Simulation summary

- BaCu2O2 (space group I41/amd), +3% biaxial strain in the (001) plane, other dimensions held: DFT-r2SCAN (remark: doubtful) shortest distance from Ba to its first shell of neighbours 2.664 Å
- rhombohedral barium bismuthate: DFT-HSE06 (remark: doubtful: the cell's symmetry or starting geometry may have kept it from a lower structure) shortest distance from Ba to its first shell of neighbours 2.712 Å, longest distance from Ba to its first shell of neighbours 2.712 Å
- ordered NaBa0.5Sr0.5BO3 (space group Cm, No. 8): DFT-HSE06 shortest distance from Ba to its first shell of neighbours 2.708 Å, longest distance from Ba to its first shell of neighbours 3.419 Å
- BaAs3 (space group C2/m): DFT-r2SCAN shortest distance from Ba to its first shell of neighbours 3.277 Å, longest distance from Ba to its first shell of neighbours 3.786 Å